MgAgP2O7 (C2, no. 5) | r2SCAN and HSE06 | maximum polar LO phonon wavenumber: 1246 cm-1
BaMoO3(SeO3) (P21/c) | DFT-r2SCAN | maximum polar LO phonon wavenumber: 919 cm-1
LaMgB3O7 (Cmme) | DFT-r2SCAN | maximum polar LO phonon wavenumber: 1357 cm-1
SrLaCuTeS2 (Cmcm) | r2SCAN and r2SCAN+rVV10 | maximum polar LO phonon wavenumber: 290 cm-1
C6H12CaO14P2 (P-1, no. 2) | r2SCAN and r2SCAN+rVV10 | maximum polar LO phonon wavenumber: 3624 cm-1
GaSO4F (C2/c, no. 15) | DFT-r2SCAN | maximum polar LO phonon wavenumber: 1271 cm-1
ZnCdMg30O32 (P4/mmm, no. 123) | DFT-r2SCAN | maximum polar LO phonon wavenumber: 713 cm-1
GaMnLa3Se7 (P6_3, no. 173) | r2SCAN+rVV10 and HSE06 | maximum polar LO phonon wavenumber: 278 cm-1
Ca(N3)2 (Fddd) | DFT-r2SCAN | maximum polar LO phonon wavenumber: 2258 cm-1
Pd2BiLiO4 (P4/nmm, no. 129) | DFT-r2SCAN | maximum polar LO phonon wavenumber: 600 cm-1
Ba3Sb2P (P-62m, no. 189) | r2SCAN and r2SCAN+rVV10 | maximum polar LO phonon wavenumber: 203 cm-1
MgCrO4·5H2O (P-1, no. 2) | r2SCAN and r2SCAN+rVV10 | maximum polar LO phonon wavenumber: 3672 cm-1
CeLi3Sb2 (P-3m1, no. 164) | r2SCAN and HSE06 | maximum polar LO phonon wavenumber: 375 cm-1
Ba3Bi2O6 (I4/mmm) | DFT-r2SCAN | maximum polar LO phonon wavenumber: 635 cm-1
CrAlF6 (R-3, no. 148) | r2SCAN+U and HSE06 | maximum polar LO phonon wavenumber: 767 cm-1
GaFeTb3S7 (P6_3, no. 173) | r2SCAN and HSE06 | maximum polar LO phonon wavenumber: 403 cm-1